[r2SCAN on HSE06 geometries] m-hafnia, complex of a vacant Hf site and a W dopant on a Hf site, charge -3, spin 1/2, about C1 symmetry, nucleus: Hf with 7 O at 1.92 to 2.32 Å, 3.98 Å from the atom with the most spin (remark: hardly checked against measurements for such a metal; the isotropic part lacks core polarization): isotropic ¹⁷⁷Hf hyperfine coupling a = 5.01 MHz, axial ¹⁷⁷Hf hyperfine coupling b (A∥ = a + 2b) = 0.35 MHz
[PBEsol] (101)-oriented alpha-cristobalite SiO₂ with 4.9 surface NH₂ sites per nm², band of the scissor of NH2 bonded to Si (4 modes per cell) at the reacting site after the step N-H* + HfCl4 → N-HfCl3* + HCl, cell area 1.6 nm² (remark: not checked against measurements; one of several forms of this termination; the product may have lower forms; rough, from few k-points): infrared intensity (per cell, summed over both in-plane directions) = 14 km/mol